Relaxed structures from a DFT study of an O vacancy near the interface of amorphous La2O3 on amorphous SiO2

They can include metastable forms and reference structures, such as a clean host or a free molecule. Learned potentials proposed many of the starting structures, and made any amorphous part.

A periodic cell (La72O247Si70, charge +2), relaxed in HSE06:
389
Lattice="11 11 0 -11 11 0 0 0 26.0342" pbc="T T T"
Si 1.336 3.907 0.065
La 4.818 10.546 0.109
O -5.268 8.108 0.167
O 0.688 8.205 0.176
O 5.703 8.29 0.21
Si 1.278 14.838 0.199
O 4.406 6.031 0.258
O 0.936 19.103 0.347
La -9.765 11.82 0.381
La 1.216 11.707 0.483
O -3.735 10.976 0.646
O 7.316 10.955 0.562
La -0.678 6.21 0.659
La -2.434 2.945 0.756
O 2.705 3.382 0.806
O 9.871 11.488 0.783
La -2.287 14.027 0.792
O -1.13 11.34 0.897
O 2.7 14.473 0.949
O 0.043 3.495 0.954
O -8.1 10.411 1.012
La -0.847 17.552 0.954
O 2.877 10.145 1.114
O 0.067 14.169 1.053
La 2.572 7.437 1.28
La 2.666 17.744 1.399
O 6.082 14.303 1.545
O -5.443 14.478 1.86
O -2.202 5.016 2.082
O -2.275 16.02 2.275
La -3.889 9.045 2.375
La 7.191 9.072 2.39
O -5.765 10.416 2.352
O 5.303 10.654 2.391
O 0.76 6.348 2.451
O -1.535 19.274 2.603
O 0.674 16.892 2.671
La -4.454 5.325 2.83
O -9.801 11.812 2.754
O 1.182 11.816 2.819
O -2.463 13.137 2.797
O 8.667 13.103 2.861
O 4.167 16.694 2.912
La 3.22 3.675 3.177
O -1.672 8.731 3.238
La -4.781 12.494 3.175
La -8.004 10.438 3.32
La 10.055 11.037 3.271
O 2.594 19.101 3.345
O 2.69 8.226 3.388
La -1.034 11.083 3.379
La 3.073 10.635 3.503
La 6.4 12.527 3.54
La 3.059 14.678 3.45
La -4.247 16.323 3.569
O 6.196 7.636 3.809
La -0.698 14.961 3.846
La -0.881 3.877 3.875
O -4.612 7.548 3.926
O -7.168 12.719 3.948
O 4.063 12.847 4.112
La 0.222 7.649 4.254
O 7.899 10.359 4.283
O -3.457 10.722 4.309
La 0.299 18.559 4.258
O 6.741 14.969 4.494
O 1.438 3.676 4.627
O 4.406 5.225 4.55
La -6.924 7.126 4.927
O 1.319 14.438 4.9
O 0.464 20.882 4.861
O -0.68 1.745 4.992
O 0.571 9.99 5.032
O -4.334 13.967 4.968
La 4.06 7.587 5.147
O -0.926 12.784 5.097
O -0.741 5.607 5.482
La -9.469 12.448 5.539
O -0.556 16.567 5.505
O 3.748 15.903 5.601
O -3.651 16.847 5.695
La -3.492 8.743 5.84
O 3.469 9.959 5.871
O 6.428 12.454 5.875
La 7.526 8.435 6.004
La 1.075 12.379 5.979
O 1.867 7.311 6.131
O 1.903 18.317 6.072
O -7.973 10.631 6.177
La -2.923 12.522 6.169
La 8.596 12.026 6.409
La 5.501 14.56 6.375
La 1.517 5.048 6.628
La -5.482 15.28 6.555
O -5.612 8.277 6.689
La 1.608 16.04 6.785
O 5.465 8.133 7.011
La 1.355 20.358 7.103
La 1.476 9.388 7.157
O -3.605 10.591 7.34
O 1.661 2.708 7.494
O -2.065 8.018 7.5
La -2.039 16.617 7.513
O -1.784 18.98 7.525
O -2.147 3.076 7.625
O 7.552 10.275 7.608
La -2.037 5.654 7.71
La 5.056 10.552 7.665
O -0.217 11.115 7.74
O -2.261 14.162 7.663
La -6.124 10.289 7.767
O 10.677 11.22 7.834
O 1.542 13.739 7.781
O 3.618 5.04 7.91
O -4.531 5.028 8.015
O -5.651 13.258 8.001
O 5.193 13.091 8.397
O -4.404 16.135 8.432
O 0.123 5.258 8.45
O 2.894 10.442 8.599
O 0.047 16.225 8.595
O -8.015 9.246 8.685
La -1.851 10.044 8.918
O 3.048 16.29 8.877
La -0.232 2.57 8.972
La -6.079 6.801 9.105
La 5.018 6.796 9.132
La 9.366 9.806 9.127
La -7.659 13.838 9.126
La -0.389 13.869 9.235
La 7.204 14.058 9.33
La 3.234 13.771 9.432
La -3.853 14.01 9.419
O -5.361 9.044 9.632
O 5.123 9.122 9.877
O -2.056 12.323 9.981
O -2.352 4.789 10.102
O 9.017 12.428 10.073
O -2.2 15.349 10.4
La 1.335 16.943 10.437
O 1.348 3.611 10.467
La 1.068 6.048 10.503
O 0.458 8.423 10.514
O -8.384 12.065 10.574
O 0.283 19.771 10.559
O 3.254 6.791 10.831
La 2.902 9.914 10.821
O 1.25 14.623 10.763
La -8.393 9.666 10.895
O 2.703 12.185 11.064
O 3.29 18.257 11.12
O -4.845 6.596 11.17
O 6.21 6.599 11.223
O -2.365 9.799 11.297
O -6.691 14.612 11.324
O 8.52 9.812 11.377
O 4.214 14.787 11.545
O -4.422 13.136 11.62
O 6.603 13.422 11.586
La -4.535 8.89 11.691
La 6.423 8.879 11.771
La -2.915 5.411 12.152
La -2.321 12.13 12.207
La 8.61 12.173 12.228
La -2.851 16.328 12.235
La 2.079 2.498 12.304
Si -5.57 13.996 12.345
O -6.26 10.409 12.399
O 4.855 10.524 12.436
Si 5.447 14.178 12.421
La -0.618 8.761 12.54
O -0.312 6.224 12.595
La 4.35 5.965 12.7
La 2.079 13.626 12.67
O -0.334 17.26 12.659
La -0.713 19.762 12.668
La 4.341 17.121 12.823
O 0.156 1.462 13.029
O 1.649 9.677 13.025
O 1.932 4.953 13.07
O -9.465 9.637 13.145
O 0.118 12.466 13.054
O -4.988 15.298 13.097
O -2.08 3.387 13.203
O 6.058 15.454 13.19
O 1.974 16.097 13.171
O -2.75 7.671 13.346
O -6.447 12.969 13.304
O -2.167 14.296 13.331
O 4.685 13.083 13.406
O -2.795 18.647 13.4
Si -6.295 11.364 13.675
Si 4.774 11.474 13.712
Si 0.614 5.572 13.775
Si 0.592 16.617 13.829
O 5.697 7.632 13.886
O -5.245 7.719 13.899
O -1.406 10.667 13.954
O 9.577 10.715 13.966
Si -0.322 0.794 14.44
Si 2.127 10.154 14.478
O -7.657 11.128 14.516
O 3.368 11.216 14.482
Si -0.318 11.743 14.451
Si 7.13 7.708 14.624
Si -3.795 7.768 14.598
Si -8.95 10.148 14.575
O -4.928 11.227 14.57
O 6.135 11.282 14.605
O -0.192 15.433 14.639
Si -1.503 3.497 14.698
O -0.23 4.524 14.683
O 1.056 6.807 14.784
Si -1.485 14.431 14.773
O 0.945 17.791 14.944
O 0.928 11 15.21
O -1.014 2.046 15.26
O 2.63 8.835 15.296
O -10.115 11.065 15.267
O -0.964 12.986 15.329
O 3.582 6.254 15.365
O -8.5 8.845 15.439
O 3.522 17.312 15.443
O -3.597 9.14 15.456
O 7.3 9.087 15.471
O -3.498 6.559 15.643
O -2.7 4.068 15.65
Si 2.312 7.304 15.664
O -3.536 17.511 15.671
O -2.617 15.062 15.776
Si 2.219 18.306 15.788
Si -4.294 10.517 15.898
Si 6.694 10.501 15.921
O -5.294 15.694 16.19
O 5.675 15.772 16.159
Si -3.721 5.126 16.327
Si -3.703 16.091 16.402
Si 4.275 5.332 16.572
O -3.214 11.491 16.618
Si 4.255 16.375 16.613
O 7.824 11.372 16.681
O 3.158 4.21 16.924
O -5.499 10.246 16.943
O 5.435 10.312 16.916
O 3.163 15.229 16.977
O 2.113 7.26 17.271
O 2.078 18.235 17.4
O 0.953 2.839 17.708
O 4.485 6.342 17.82
O 0.949 13.874 17.757
O -3.368 5.159 17.92
O 4.489 17.361 17.872
Si 8.268 12.138 18.026
Si -2.744 12.18 18
O -3.384 16.172 18.003
O -1.126 1.305 18.135
Si 2.367 3.486 18.138
O -1.139 12.348 18.147
O 7.563 13.589 18.144
O -3.449 13.619 18.224
Si 2.365 14.512 18.194
Si 3.337 7.372 18.342
O 3.9 8.859 18.441
Si 5.138 9.872 18.432
Si 3.341 18.376 18.423
O -7.112 8.873 18.477
Si -5.849 9.859 18.463
Si -0.258 2.527 18.746
O -7.641 13.335 18.667
O 3.341 13.342 18.716
Si -2.862 3.935 18.848
Si -0.263 13.55 18.791
O -1.245 3.809 18.903
Si -2.861 14.954 18.937
O 6.478 9.157 19.042
O -1.244 14.833 18.968
O -4.558 9.129 19.159
O 1.931 4.537 19.299
O -6.241 11.191 19.296
O 4.73 11.17 19.308
O -3.215 11.321 19.264
O 7.792 11.358 19.349
O 1.932 15.566 19.352
O 2.857 6.912 19.789
Si -7.302 12.269 19.825
Si 3.681 12.253 19.854
O 2.918 17.907 19.883
Si 7.533 9.927 20.006
Si -3.468 9.954 20.031
O 0.349 2.165 20.212
O 8.973 9.231 20.273
O -2.037 9.252 20.311
O -8.634 11.498 20.319
O 0.346 13.175 20.256
O -3.422 4.062 20.359
O 2.346 11.493 20.36
Si 2.441 5.514 20.467
O -3.379 15.073 20.468
Si 2.454 16.515 20.543
O 3.72 4.779 21.107
O 0.289 8.278 21.134
Si -9.96 12.003 21.109
O -6.683 13.135 21.058
O 4.321 13.092 21.089
Si 1.034 12.016 21.165
O 3.707 15.731 21.171
O 0.251 19.223 21.223
O -0.041 21.821 21.235
O -0.068 10.856 21.301
Si -0.815 9.434 21.373
O 6.724 10.134 21.382
O -4.212 10.325 21.414
Si -0.821 20.421 21.356
O 1.373 5.939 21.619
O 1.403 16.942 21.707
Si -3.62 3.852 21.935
Si -6.697 14.514 21.893
Si 4.32 14.467 21.928
Si -3.636 14.854 22.038
Si 1.267 7.48 22.147
O 2.804 8.047 22.208
Si 1.264 18.48 22.243
O 2.773 19.118 22.213
O 5.812 14.86 22.339
O -5.219 14.893 22.368
O 1.564 1.569 22.537
O 7.953 13.424 22.477
O 1.58 12.568 22.596
O -3.109 13.418 22.605
O -2.961 5.093 22.726
O -1.489 9.31 22.83
O -1.522 20.364 22.801
Si -4.768 10.132 22.878
Si 6.194 10.105 22.869
O -2.989 16.046 22.901
O -6.323 9.723 23.047
O 4.649 9.681 23.093
O -7.551 14.326 23.266
O 3.496 14.255 23.32
Si -7.195 8.388 23.398
Si 3.761 8.365 23.45
O 6.287 11.575 23.529
O 0.707 7.731 23.641
O -3.929 8.987 23.642
O -6.149 7.218 23.748
O 7.065 9.057 23.729
O -4.679 11.529 23.698
Si 7.459 12.678 23.838
Si -8.603 13.171 23.793
O 0.784 18.701 23.768
O 4.768 7.197 23.915
Si 2.399 13.147 23.873
Si -2.378 8.685 23.99
Si 8.628 8.73 23.983
Si -3.567 12.698 23.988
Si -2.833 5.627 24.241
O -2.143 7.112 24.213
O -2.187 18.155 24.166
Si -2.869 16.699 24.369
O 8.71 11.885 24.523
O 0.791 10.343 24.643
O 1.284 2.933 24.735
O -2.281 11.97 24.683
O -8.002 8.68 24.788
O 2.853 8.674 24.77
Si 1.155 8.827 24.798
O -10.155 10.246 24.77
O -7.736 12.248 24.782
O 1.31 13.912 24.827
O 3.276 12.26 24.909
O 6.862 13.693 24.909
O -4.291 5.84 24.957
Si 1.294 19.752 24.96
O -4.17 13.719 25.064
O -4.346 16.917 25.083
O -1.923 4.748 25.189
Si -5.56 6.844 25.238
Si 5.41 6.947 25.411
O -2.07 9.363 25.424
O 9.041 9.355 25.415
O -1.958 15.94 25.414
La 4.829 14.57 25.744
O 1.387 5.471 25.819
La -6.167 14.771 25.787
Si -2.304 10.895 25.943
Si 8.736 10.9 25.852
O 4.397 16.839 25.945
La -6.254 10.418 25.986
O 1.141 16.397 26

A periodic cell (La72O247Si70, charge +1, net moment 1 μB), relaxed in HSE06:
389
Lattice="11 11 0 -11 11 0 0 0 26.0342" pbc="T T T"
La -6.237 10.537 0.007
Si 1.288 3.936 0.091
La 4.831 10.507 0.096
O 4.382 5.938 0.23
O -5.173 8.062 0.23
O 0.718 8.216 0.197
O 5.64 8.23 0.234
Si 1.316 14.849 0.194
O 0.929 19.116 0.343
La -9.734 11.841 0.412
La 1.256 11.728 0.489
O 7.333 10.913 0.551
La -0.721 6.267 0.697
O -3.666 10.919 0.696
La -2.425 2.949 0.754
O 9.885 11.49 0.778
La -2.235 14.035 0.772
O 2.64 3.416 0.855
O -1.081 11.373 0.873
O 2.731 14.44 0.931
O 0 3.5 0.976
O -8.115 10.37 1.037
La -0.825 17.56 0.952
O 2.897 10.18 1.106
O 0.106 14.196 1.062
La 2.582 7.358 1.267
La 2.689 17.803 1.394
O 6.086 14.302 1.538
O -5.442 14.671 2.022
O -2.221 5.029 2.093
La -3.901 8.995 2.343
O -2.251 16.025 2.271
La 7.184 9.046 2.392
O -5.756 10.34 2.416
O 5.319 10.636 2.388
O 0.744 6.319 2.465
O -1.522 19.29 2.607
O 0.689 16.911 2.665
La -4.457 5.313 2.846
O -9.802 11.823 2.788
O 1.192 11.821 2.837
O -2.468 13.137 2.77
O 8.665 13.095 2.853
O 4.163 16.706 2.909
La -4.815 12.494 3.067
La 3.236 3.663 3.212
O -1.645 8.71 3.162
La -7.984 10.447 3.33
La 10.05 11.025 3.266
La -1.054 11.074 3.348
O 2.681 8.213 3.368
La 3.062 14.681 3.427
O 2.594 19.107 3.37
La 3.086 10.629 3.483
La 6.402 12.512 3.535
La -4.248 16.275 3.549
O 6.188 7.627 3.819
La -0.692 14.966 3.832
La -0.867 3.874 3.86
O -4.595 7.513 3.963
O -7.145 12.703 3.986
O 4.069 12.85 4.085
La 0.226 7.656 4.248
O 7.894 10.356 4.28
O -3.422 10.722 4.309
La 0.302 18.562 4.26
O 6.743 14.935 4.5
O 1.426 3.664 4.645
O 4.343 5.241 4.629
La -6.92 7.126 4.928
O -4.34 14.039 4.912
O 1.324 14.438 4.88
O 0.445 20.878 4.888
O -0.7 1.742 4.993
O 0.542 9.984 5.036
La 4.057 7.59 5.134
O -0.937 12.787 5.074
O -0.744 5.602 5.485
La -9.493 12.433 5.544
O -0.556 16.562 5.5
O 3.753 15.898 5.595
O -3.665 16.868 5.734
La -3.507 8.76 5.826
O 3.452 9.984 5.864
La 1.066 12.368 5.932
O 6.393 12.419 5.885
La 7.515 8.41 6.001
O 1.863 7.321 6.136
La -2.975 12.538 6.079
O 1.903 18.311 6.084
O -7.992 10.634 6.219
La 8.58 12.02 6.4
La 5.495 14.551 6.37
La -5.479 15.298 6.549
La 1.53 5.051 6.618
O -5.621 8.292 6.694
La 1.61 16.029 6.769
O 5.45 8.143 7.012
La 1.35 20.343 7.119
La 1.481 9.399 7.159
O -3.621 10.621 7.327
O 1.654 2.71 7.498
O -2.074 8.028 7.487
La -2.045 16.605 7.511
O -1.795 18.968 7.543
O -2.163 3.076 7.62
O 7.549 10.272 7.611
La 5.062 10.568 7.635
O -2.274 14.141 7.639
La -2.031 5.662 7.683
La -6.132 10.301 7.769
O -0.198 11.119 7.759
O 10.667 11.226 7.834
O 1.555 13.723 7.753
O 3.608 5.037 7.944
O -4.538 5.036 8.007
O -5.66 13.252 7.985
O 0.121 5.261 8.443
O 5.198 13.095 8.399
O -4.406 16.124 8.453
O 2.914 10.447 8.603
O 0.052 16.202 8.584
O -8.004 9.203 8.694
La -1.871 10.068 8.887
O 3.049 16.279 8.873
La -0.241 2.575 8.959
La -6.089 6.813 9.09
La 5.022 6.792 9.132
La 9.354 9.806 9.118
La -7.659 13.841 9.112
La -0.387 13.839 9.189
La 7.2 14.075 9.325
La 3.229 13.745 9.418
La -3.851 13.987 9.394
O -5.348 9.052 9.632
O 5.125 9.106 9.897
O -2.051 12.317 9.975
O -2.35 4.797 10.103
O 9.013 12.435 10.073
O -2.197 15.328 10.389
La 1.337 16.914 10.42
O 1.344 3.602 10.465
La 1.08 6.039 10.492
O 0.509 8.416 10.527
O -8.376 12.05 10.57
O 0.283 19.782 10.556
O 1.244 14.599 10.745
O 3.264 6.78 10.839
La 2.909 9.895 10.815
La -8.395 9.655 10.891
O 2.709 12.172 11.065
O 3.287 18.247 11.117
O -4.846 6.598 11.166
O 6.217 6.591 11.229
O -2.35 9.794 11.284
O -6.692 14.601 11.325
O 8.518 9.812 11.377
O 4.21 14.78 11.54
O -4.42 13.123 11.609
O 6.599 13.416 11.582
La -4.524 8.89 11.684
La 6.423 8.873 11.775
La -2.913 5.413 12.145
La -2.309 12.131 12.195
La 8.607 12.173 12.219
La -2.849 16.317 12.212
La 2.084 2.485 12.292
Si -5.565 13.984 12.338
O -6.252 10.397 12.408
O 4.858 10.517 12.447
Si 5.445 14.174 12.416
La -0.606 8.761 12.527
O -0.305 6.223 12.59
La 4.357 5.951 12.698
La 2.08 13.617 12.656
O -0.335 17.254 12.651
La -0.714 19.76 12.658
La 4.343 17.119 12.81
O 0.155 1.461 13.027
O 1.65 9.684 13.028
O 1.935 4.942 13.075
O -9.468 9.635 13.144
O 0.117 12.464 13.057
O -4.98 15.284 13.09
O -2.084 3.387 13.201
O 6.058 15.451 13.182
O 1.97 16.087 13.164
O -2.742 7.673 13.349
O -6.439 12.96 13.302
O -2.169 14.291 13.331
O 4.685 13.081 13.406
O -2.79 18.639 13.402
Si -6.292 11.357 13.679
Si 4.775 11.474 13.717
Si 0.617 5.568 13.771
Si 0.59 16.612 13.82
O 5.7 7.62 13.892
O -5.241 7.714 13.897
O -1.406 10.665 13.952
O 9.575 10.713 13.965
Si -0.325 0.793 14.436
Si 2.127 10.157 14.48
O -7.66 11.126 14.515
O 3.37 11.218 14.49
Si -0.32 11.741 14.452
Si 7.135 7.702 14.624
Si -3.792 7.767 14.597
Si -8.953 10.148 14.572
O -4.933 11.224 14.586
O 6.136 11.289 14.613
O -0.197 15.435 14.638
Si -1.506 3.497 14.694
O -0.236 4.527 14.682
O 1.059 6.803 14.783
Si -1.488 14.429 14.772
O 0.945 17.788 14.935
O 0.927 11.001 15.214
O -1.016 2.046 15.257
O 2.63 8.835 15.296
O -10.117 11.066 15.266
O -0.965 12.986 15.33
O 3.583 6.254 15.368
O -8.504 8.845 15.437
O 3.519 17.311 15.437
O -3.599 9.136 15.462
O 7.299 9.086 15.467
O -3.498 6.557 15.643
O -2.704 4.065 15.651
Si 2.313 7.304 15.663
O -3.529 17.513 15.681
O -2.618 15.058 15.779
Si 2.216 18.305 15.781
Si -4.291 10.513 15.908
Si 6.694 10.498 15.922
O -5.292 15.698 16.193
O 5.67 15.771 16.152
Si -3.725 5.123 16.323
Si -3.7 16.09 16.405
Si 4.277 5.336 16.576
O -3.207 11.489 16.622
Si 4.252 16.379 16.609
O 7.823 11.361 16.694
O 3.163 4.215 16.934
O 5.431 10.308 16.913
O -5.486 10.248 16.965
O 3.16 15.237 16.982
O 2.115 7.265 17.27
O 2.077 18.235 17.394
O 0.952 2.853 17.704
O 4.487 6.349 17.822
O 0.946 13.886 17.761
O -3.383 5.153 17.918
O 4.49 17.369 17.864
Si 8.267 12.132 18.035
Si -2.742 12.177 18.005
O -3.384 16.169 18.007
O -1.127 1.309 18.129
Si 2.368 3.49 18.145
O 7.557 13.581 18.148
O -1.137 12.348 18.151
O -3.449 13.615 18.231
Si 2.366 14.517 18.199
Si 3.337 7.377 18.344
O 3.904 8.862 18.449
Si 5.144 9.873 18.433
Si 3.34 18.381 18.417
O -7.115 8.878 18.474
Si -5.85 9.863 18.483
Si -0.262 2.537 18.736
O -7.649 13.329 18.667
O 3.339 13.338 18.705
Si -2.87 3.931 18.845
Si -0.264 13.552 18.795
O -1.252 3.817 18.886
Si -2.864 14.952 18.945
O 6.489 9.159 19.032
O -1.247 14.832 18.976
O -4.568 9.132 19.193
O 1.936 4.536 19.311
O -6.253 11.191 19.313
O 4.739 11.173 19.307
O -3.214 11.316 19.267
O 7.804 11.354 19.364
O 1.941 15.563 19.367
O 2.85 6.918 19.788
Si -7.313 12.275 19.839
Si 3.686 12.256 19.849
O 2.917 17.914 19.877
Si 7.546 9.914 20.007
Si -3.467 9.959 20.053
O 0.338 2.181 20.204
O 8.99 9.219 20.258
O -2.034 9.252 20.317
O -8.647 11.512 20.337
O 0.351 13.173 20.255
O -3.419 4.057 20.359
O 2.353 11.494 20.358
Si 2.451 5.519 20.476
O -3.384 15.076 20.474
Si 2.466 16.524 20.55
Si 1.021 1.025 21.116
O 3.747 4.795 21.096
O 0.298 8.274 21.145
O -6.695 13.147 21.062
O 4.324 13.105 21.077
Si 1.04 12.015 21.165
O 3.73 15.749 21.166
O 0.288 19.247 21.22
O -0.057 21.839 21.227
O -0.06 10.852 21.296
Si -0.808 20.423 21.349
Si -0.808 9.431 21.378
O 6.737 10.092 21.385
O -4.195 10.342 21.44
O 1.384 5.939 21.63
O 1.419 16.956 21.714
Si -3.607 3.839 21.937
Si -6.7 14.526 21.903
Si 4.33 14.476 21.922
Si -3.632 14.849 22.047
Si 1.277 7.48 22.164
O 2.816 8.038 22.219
O 2.811 19.111 22.232
O 5.824 14.852 22.34
Si 1.29 18.499 22.251
O -5.214 14.867 22.377
O 1.518 1.609 22.542
O 7.964 13.407 22.467
O 1.585 12.574 22.591
O -3.077 13.415 22.596
O -2.939 5.073 22.727
O -1.483 9.31 22.831
O -1.521 20.364 22.786
Si 6.209 10.085 22.875
Si -4.768 10.176 22.904
O -2.989 16.044 22.906
O 4.668 9.655 23.104
O -6.319 9.753 23.054
O -7.588 14.357 23.25
O 3.496 14.268 23.305
Si -7.173 8.412 23.429
Si 3.782 8.335 23.463
O 6.295 11.566 23.51
O 0.717 7.74 23.656
O -3.916 9.061 23.695
O -4.698 11.589 23.7
O -6.105 7.265 23.788
O 7.083 9.058 23.755
Si 7.473 12.659 23.831
Si -8.646 13.219 23.794
O 0.789 18.733 23.764
O 4.78 7.159 23.913
Si 2.409 13.153 23.866
Si -2.37 8.7 24.001
Si 8.651 8.721 23.981
Si -3.539 12.713 23.991
O -2.159 18.148 24.136
Si -2.829 5.62 24.241
O -2.177 7.12 24.193
Si -2.851 16.698 24.375
O 8.72 11.861 24.512
O 0.831 10.35 24.649
O 1.25 2.979 24.747
O -2.281 11.927 24.671
O -8.004 8.687 24.802
O 2.877 8.655 24.782
Si 1.181 8.831 24.816
O -10.145 10.274 24.781
O -7.778 12.295 24.777
O 1.322 13.923 24.819
O -4.297 5.797 24.945
O 3.294 12.264 24.887
O 6.883 13.68 24.9
Si 1.3 19.779 24.965
O -4.079 13.769 25.06
O -4.3 16.932 25.112
O -1.907 4.771 25.202
Si -5.526 6.845 25.271
Si 5.392 6.874 25.423
O -2 9.345 25.435
O 9.082 9.34 25.409
O -1.906 15.951 25.401
La 4.853 14.581 25.731
O 1.321 5.501 25.844
Si 8.759 10.883 25.849
La -6.177 14.567 25.892
Si -2.261 10.876 25.951
O 1.198 16.41 26.004
O 4.405 16.849 25.953
